DFT-PBEsol predicts that Hg4ZnTe5 in R3m has a formation energy per atom of -0.18 eV/atom. DFT-PBEsol gives Hg3Bi in Fm-3m (remark: doubtful) a mean density of states in a window of roughly ±0.2 eV centred on EF of 0.483 states/eV per atom. DFT-PBEsol predicts that TiSiC2 in P3m1 has a formation energy per atom of -0.11 eV/atom. DFT-PBEsol predicts that HfTaC2 in P-4m2 has an elastic stiffness coefficient c13 of 164.2 GPa, an elastic stiffness coefficient c33 of 282.3 GPa, an elastic stiffness coefficient c44 of 78.63 GPa, a Poisson's ratio (Hill) of 0.345, a polycrystalline longitudinal elastic wave velocity vl of 5.213 km/s and a transverse sound velocity vt of the polycrystalline aggregate of 2.534 km/s.